Simulation summary

We ran r2SCAN on Si<sub>3</sub>O<sub>6</sub>S in P2<sub>1</sub> and found that its total magnetic moment per atom is 0.00 Bohr magnetons per atom.

We ran r2SCAN on SrTaN<sub>2</sub> (strontium tantalum nitride) in P4/nmm and found that its total magnetic moment per atom is 0.00 Bohr magnetons per atom.

We ran r2SCAN on Mg2Ti5ReN8 in Immm (remark: the magnetic order is undecided) and found that its total magnetic moment per atom is 0.00 Bohr magnetons per atom.

We ran r2SCAN on RbHf9N10 in P-6m2 and found that its total magnetic moment per atom is 0.00 Bohr magnetons per atom.